Calculated properties

[vdW-DF2] Nb3Cu in P4/nmm, neutral interstitial oxygen atom (O_i), 32-atom supercell, Cu-rich conditions (remark: doubtful: it includes the strain energy of another functional's geometry): defect formation energy = -2.43 eV
[DFT-r2SCAN] Co2NiCu2 in R-3m: magnetic moment per atom = 0.85 μB/atom